First-principles data

Within r²SCAN+rVV10, TlBi2CuS4 in Cmcm, No. 63 is found to have a mean atomic volume of 24.1 A^3/atom.

K2LiPdF6 in I4/mmm, No. 139 was studied in r²SCAN, where its mean atomic volume equals 13.3 A^3/atom.

BaCaPd2 in R-3m was studied in r²SCAN, where its mean atomic volume equals 27.9 A^3/atom.

Within r²SCAN, Y2HfCo2 in Immm, No. 71 is found to have a mean atomic volume of 20.4 A^3/atom.

CrRhPt in I4mm was studied in r²SCAN, where its mean atomic volume equals 14.0 A^3/atom.

Within r²SCAN, CeY2S3 in Immm, No. 71 is found to have a mean atomic volume of 22.1 A^3/atom.

Mg2Al in Cmcm, No. 63 was studied in r²SCAN, where its mean atomic volume equals 20.1 A^3/atom.

Within r²SCAN+rVV10, C7H4AsF7N4S3 in P-1 is found to have a mean atomic volume of 12.4 A^3/atom.

CsRu2O8 in R-3m, No. 166 was studied in r²SCAN, where its mean atomic volume equals 18.7 A^3/atom.

Within r²SCAN, PuAu2Zn in R-3m, No. 166 is found to have a mean atomic volume of 20.8 A^3/atom.

LaZnSi in I-4m2 was studied in r²SCAN, where its mean atomic volume equals 22.4 A^3/atom.

Within r²SCAN, Cs4TlF5 in I4, No. 79 is found to have a mean atomic volume of 26.0 A^3/atom.

Within r²SCAN, Rb2YPuO4 in P2/m, No. 10 is found to have a mean atomic volume of 17.8 A^3/atom.

Sr3Au2Zn2Sb4 in P-3m1, No. 164 was studied in r²SCAN+rVV10, where its mean atomic volume equals 27.5 A^3/atom.

SmTbS3 in Pnma was studied in r²SCAN, where its mean atomic volume equals 22.4 A^3/atom.

Ba6Au3P in P21/c, No. 14 was studied in r²SCAN, where its mean atomic volume equals 41.6 A^3/atom.

Within r²SCAN, Nb2CuZn in P4/mmm, No. 123 is found to have a mean atomic volume of 15.3 A^3/atom.

CuZr4Se4S4 in F-43m, No. 216 was studied in r²SCAN, where its mean atomic volume equals 22.6 A^3/atom.

Na2PaPuSe4 in P2/m, No. 10 was studied in r²SCAN+rVV10, where its mean atomic volume equals 26.1 A^3/atom.

Within r²SCAN, BaCaGa3 in Cmcm is found to have a mean atomic volume of 28.1 A^3/atom.

K3ReF8 in P63mc, No. 186 was studied in r²SCAN, where its mean atomic volume equals 15.4 A^3/atom.

Cs2CoAuI6 in Fmmm, No. 69 was studied in r²SCAN+U+rVV10, where its mean atomic volume equals 39.1 A^3/atom.

TiVCP in P-6m2 was studied in r²SCAN, where its mean atomic volume equals 11.7 A^3/atom.

CaAgTi(PO4)3 in R3c, No. 161 was studied in r²SCAN, where its mean atomic volume equals 13.2 A^3/atom.